Calculated properties

crystal & functional & cell length a [angstrom] & calculated density [g cm⁻³] & mean nearest-neighbour (NN) spacing [angstrom] & average distance between Hg and its 4 nearest neighbours [angstrom] & experimental value \\
\hline
tiemannite (HgSe) & DFT (PBEsol) & 6.146 & 7.999 & 2.661 & 2.661 & a = 6.084 Å (zincblende, 298 K), density = 8.25 g/cm³ (300 K) \\